Q: What does r2SCAN with HSE06 band edges give for a carbon-for-oxygen substitution (CO) in Hf₂N₂O [P1] (crystallographic site 1a located at 0.24, 0.78, 0.74) (remark: further charges may be stable)?
A: The emission linewidth at room temperature for electron capture by the -1 charge state is 0.53 eV.

Q: What does r2SCAN with HSE06 band edges give for a beryllium-for-boron substitution (BeB) in BBa₂FN₂ [Pnma]?
A: The emission linewidth at room temperature for electron capture by the 0 charge state is 0.47 eV.

Q: What does r2SCAN with HSE06 band edges give for an antimony-for-germanium substitution (SbGe) in GeO₄Ti [P2₁/c] (remark: further charges may be stable)?
A: The spectral width of the emission at room temperature (h⁺ capture, initial q = 0) is 0.58 eV.

Task: estimate the r2SCAN with HSE06 band edges result for an oxygen vacancy defect (VO) in X2-O₅SiY₂ [C2/c] (on the 8f position with (x, y, z) = (0.09, 0.5, 0.14)) (remark: further charges may be stable).
Answer: emission linewidth at room temperature for electron capture by the +1 charge state 0.76 eV